single Cu adatom on Ta(1 ML, pseudomorphic)/Mo(110) by PBEsol (remark: the same calculation in r2SCAN+rVV10 missed its lab check on metal adatoms; the added element's arrangement is assumed) → adsorption energy relative to the free atom (negative = bound) -3.968 eV
CH2CH2OH adsorbed on the Ru(0001) surface by optB88-vdW//rev-vdW-DF2 (remark: the same calculation in rev-vdW-DF2 missed its lab check) → ΔE_form with CH4, H2O and H2 gases as the energy reference 1.22 eV
α-Ge, Gd on Ge's site by r²SCAN with HSE06 band edges (remark: a charge may not be stable; a further charge may be stable; this method missed its lab check) → max. stable charge state q 1 e, lower limit of the stable charge states -1 e
gaseous FeO(OH)2, name: dihydroxooxoiron by B2GP-PLYP-D3(BJ)//ωB97X-D3(BJ) (remark: spin-contaminated) → relative electronic energy of the triplet (quintet = 0) 0.33 eV
amorphous SiO2 with 4.1 F per nm², Cl atom (bonded to Si of the surface) of reacted BCl3 (split into BCl2 (on O) and Cl (on Si)), coverage 0.69 per nm² by r²SCAN ΔSCF on r²SCAN+rVV10 geometries (remark: not checked against measurements; one small patch, and a learned potential made the glass; the surface is metastable, as it has a lower form; other products may be lower) → Cl 2p3/2 BE shift (reference: Cl attached to B in BCl3 vapor) -0.83 eV, ΔBE_initial(Cl 2p3/2) vs. Cl bonded to B in BCl3(g) 0.12 eV, final-state contribution to the Cl 2p3/2 core-level shift relative to Cl bonded to B in gas-phase BCl3 -0.95 eV
perovskite SrHfO3 with 2 substitutional Nb_Hf and 1 V_Sr in 8 formula units, most stable configuration found, fully relaxed, P1 symmetry, pseudocubic a ≤ b ≤ c by LDA (remark: the same calculation in r2SCAN+rVV10 missed its lab check; the cell is polar, so this may be a frozen ferroelectric's response) → frequency of the a-polarised soft phonon 170 cm^-1, ω_soft (E ∥ b) 178 cm^-1, frequency of the soft mode polarized along c 175 cm^-1, fraction of the a-axis ionic permittivity due to the soft mode 0.14, relative contribution of the soft mode to the lattice dielectric constant along b 0.13, relative contribution of the soft mode to the lattice dielectric constant along c 0.11
cleavage of cyclo[CH(SiH2)CHCHCHCH]* to give C5H5* and SiH2* over Si-terminated IrSi(011) (unit cell with b < a < c) by optB88-vdW//rev-vdW-DF2 (remark: the same calculation in rev-vdW-DF2 missed its lab check; the saddle is mainly another motion than the bond's breaking) → energy barrier for the surface reaction from the adsorbed initial state 0.61 eV
β-Si3N4 (0001) surface with NH2 and NH densities of 6.0 and 6.0 nm⁻², respectively, reaction N-HfCl3* + NH3 → N-HfCl2(NH2)* + HCl (co-reactant's ligand exchange; following N-H* + HfCl4 → N-HfCl3* + HCl; the grafted Hf is bonded to one N and three NH2 of the surface), surface supercell of 1.50 nm² by transition-state theory on rev-vdW-DF2//r²SCAN+rVV10 (remark: r2SCAN+rVV10 missed its lab check on barriers; the products lie above the transition state) → log10 of the reaction rate per free site in s⁻¹ from the gas at 1 Torr and 100 °C -11.1, log10 of the reaction rate per free site in s⁻¹ from the gas at 1 Torr and 200 °C -8.3, log10 of the reaction rate per free site in s⁻¹ from the gas at 1 Torr and 300 °C -6.5, log10 of the reaction rate per free site in s⁻¹ from the gas at 1 Torr and 400 °C -5.2, base-10 logarithm of the rate constant (s⁻¹) at 100 °C, with the adsorbed state as the initial state -7.6, base-10 logarithm of the rate constant (s⁻¹) at 200 °C, with the adsorbed state as the initial state -3.6
CoSi film grown by thermal ALD from successive CoCl2, SiHCl3 and H2 exposures, in that order, on Co/Si-terminated CoSi(100), doses: 10 Pa for 2 s then 100 Pa for 10 s then 100 Pa for 10 s, with 5 s purges by a mean-field microkinetic model on RPBE//rev-vdW-DF2 (worse than guessing on published processes) (remark: this model missed its lab check; growth from the precursor alone may be false; some by-products' volatility is assumed; etching; that may be false, as this functional puts deposition too far uphill; the amount may depend on the film's assumed reach) → net number of Co atoms deposited per unit area per cycle at 400 °C -7.5 atoms/nm², net number of Si atoms deposited per unit area per cycle at 400 °C -7.5 atoms/nm²
clean Ge(001)-(2×1), reaction BH3(g) → BH2* + H* (dissociative adsorption; BH2 goes to the B atom and H to the Ge atom) at the two atoms of one dimer (bare Ge and bare B), surface supercell of 2.56 nm² by r²SCAN+rVV10 (remark: not checked against measurements) → adsorption energy before reaction (negative if bound) -2.06 eV, overall reaction energy, from the separated reactants to the product -1.63 eV
tungsten mononitride (Pm3̄m), Ag-on-N substitution by r²SCAN (remark: not checked against measurements) → E_sol(Ag) vs. bulk Ag and N2 5.45 eV
reaction Ru(EtCp)2* → Ru(cyclo[C(CHCH3)CHCHCHCH])(EtCp)* + H* on Ru/Si-terminated CsCl-type RuSi(110) by harmonic transition-state theory on r²SCAN+rVV10//rev-vdW-DF2 (remark: the same calculation in rev-vdW-DF2 missed its lab check on barriers) → log10(kf/s⁻¹) at 200 °C 4.5, log10(kf/s⁻¹) at 300 °C 5.8, log10(kf/s⁻¹) at 400 °C 6.8, log10 of the reverse rate constant in s⁻¹ at 300 °C, per site at unit coverages 7.0, log10 of the fraction of gas-phase collisions with the surface that lead to reaction at 300 °C -2.7